* mercury zinc sulfide HgZn3S4 (Cm), (010) slab, 7.7 Å slab: PBEsol+D3(BJ) (remark: doubtful: it includes the strain energy of another functional's geometry) surface energy per unit area 0.7 J/m^2
* Au (Im-3m), (110) surface, 9.2 Å film: DFT-PBEsol surface energy per unit area 1.1 J/m^2; vs observed: Au (Fm-3m): mean surface energy 1.4 J/m² (solid-vapor)
* AuCuI2 (P3m1), (11-20) surface, 4.4 Å film: DFT-PBE surface energy per unit area 0.0 J/m^2
* rhombohedral GeSe (11-20) surface, 11.7 Å slab: DFT-PBEsol surface energy per unit area 0.4 J/m^2
* copper telluride CuTe (Fm-3m), (110) slab, 9.5 Å slab: DFT-PBE (remark: doubtful: it includes the strain energy of another functional's geometry) surface energy per unit area 0.4 J/m^2
* Fe-Co-Mn compound Fe2CoMn (P4/mmm), (110) slab, 7.8 Å slab: DFT-PBEsol surface energy per unit area 3.0 J/m^2
* palladium platinum fluoride PdPtF6 (R-3), (11-20) slab, 5.3 Å slab: PET-MAD-S 1.6 (machine-learned potential) surface energy per unit area 0.8 J/m^2
* ε-Bi2O3 (Pccn), (001) surface, 5.6 Å film: PET-MAD-S 1.6 (machine-learned potential) surface energy per unit area 0.8 J/m^2